DFT results

LAK on r2SCAN geometries predicts that an O atom (bonded to 2 Ga and 1 Zn; 2.69 Å from the defect) at interstitial H (charge -1; as a hydroxyl; nearest metals Ga at 2.4 Å, Zn at 2.5 Å, Zn at 2.6 Å, In at 2.7 Å and In at 2.8 Å) in melt-quenched amorphous InGaZnO4 (quench rate 3 K/ps) (remark: such values missed their lab check; a learned potential made the glass; metals trap two of the electrons, and in HSE06 such forms are almost never as stable as charge +1; includes a lasting rearrangement of the glass) has a ¹⁷O NMR quadrupolar coupling parameter C_Q of 5.10 MHz.